compound	symmetry	case	observed	functional	remark	result
SrAl(112̄0) slab	R3̄m, No. 166	4.5 Å slab	-	PBEsol	-	density of states within about 0.2 eV of the Fermi energy 1.071 states/eV per atom
KHg2AlS4	I222	neutral K vacancy, 32-atom cell, from the pure elements	-	PBEsol+D3(BJ)	doubtful: it includes the strain energy of another functional's geometry	formation energy E_f 5.08 eV
Pd2AuIn2	P4/mbm	(100) surface, 11.1 Å film	-	r2SCAN	-	density of states within about 0.2 eV of the Fermi energy 0.345 states/eV per atom
Ba₂ThAg₂Se₅(100) slab	C2/m, No. 12	19.0 Å slab	-	r²SCAN+D3(BJ)	-	E_vac − E_CBM 3.04 eV
chalcopyrite AgAlTe₂	-	Ge dopant on a Te site, substituted fraction x = 1/16	undoped AgAlTe2 (chalcopyrite, I-42d): band gap 2.27 eV (300 K)	DD-RSH-CAM	doubtful	calculated largest Eg near the Fermi energy 1.206 eV
Ru₃IrNiAl₅	P4mm, No. 99	Au dopant on a Ni site, substituted fraction x = 1/4	-	HSE06	-	density of states within about 0.4 eV of the Fermi energy 0.274 states/eV per atom
Hf₃RhAu₂Al₃(101̄0) slab	P6̄2m, No. 189	11.5 Å slab	-	r2SCAN	-	specific surface energy 2.05 J/m2
In₄N₂PAs	P3m1, No. 156	-	-	OFR2	-	density of states within about 0.4 eV of the Fermi energy 0.097 states/eV per atom
MgLaSi₂	I4₁/amd, No. 141	-	-	MACE-MPA-0 (machine-learned potential)	-	ΔHf -0.59 eV/atom
Pd₂Au₂Bi	-	(100) slab, around 14 Å in thickness, indices relative to the ordered structure's axes, outermost Au exchanged for Pt	-	HSE12	doubtful: the cells may differ in a second way, such as a distortion that only some of them made, so their differences needn't come from the stated change	work function 4.52 eV
Sb₆S₂Se₂Te₅	C2/m, No. 12	freestanding sheet, layer number N = 1	-	r²SCAN+D3(BJ)	-	E_vac − E_CBM 4.35 eV
Sc₆NiZn₅(010) slab	Cmmm, No. 65	13.9 Å slab	-	r2SCAN	-	density of states within about 0.2 eV of the Fermi energy 0.651 states/eV per atom
Au₄Cu₄In(100) slab	I4/m, No. 87	12.1 Å slab	-	PBEsol	-	calculated band-gap energy 0.00 eV
Zr₅In₃(110) slab	Fmmm, No. 69	10.2 Å slab	-	HSE12	-	density of states within about 0.2 eV of the Fermi energy 0.752 states/eV per atom
Heusler FeCo2Ge	Fm-3m	-	-	SOGGA	-	density of states within about 0.4 eV of the Fermi energy 1.131 states/eV per atom; maximum site-projected spin moment 2.769 μB
ordered In₀.₂₅Al₀.₇₅N(112̄0) slab	R3m, No. 160	8.0 Å slab	-	LDA	doubtful: it includes the strain energy of another functional's geometry	specific surface energy 1.99 J/m2